Simulation summary

A Ba_Rb center in orthorhombic RbCl (Cmmm, No. 65) (doped with 12.5% barium and biaxially strained by -1.2% in the (110) plane) was studied in DFT (PBEsol), where its cell length a equals 5.432 Å, its cell parameter along the b axis equals 5.550 Å, its length of lattice vector c equals 3.841 Å, its ⟨d⟩ from the doped site to its 8 NNs equals 3.265 Å and its relative change in volume per atom equals 0.443 %.
Within HSE06@PBE, a V_O (q = 0) center in cubic HfSiO₄ (F-43m, No. 216) (24-atom simulation cell) is found to have a calculated largest energy gap near the Fermi level of 4.663 eV and a calculated E_LUMO − E_HOMO of 4.663 eV. In the lab, undoped HfSiO4 (amorphous) shows a band gap of 6.0 eV.
A nanosheet of rhombohedral SnBiSbTe₄ (R3m, No. 160) (thickness of 2 layers) was studied in rev-vdW-DF2 (remark: doubtful), where its electron affinity (EA) equals 4.54 eV.
The (10-11) surface of hexagonal GeSb2Te4 (R-3m) (11.2 Å film) was studied in PET-MAD-S 1.6 (machine-learned potential), where its surface energy γ equals 0.23 J m⁻².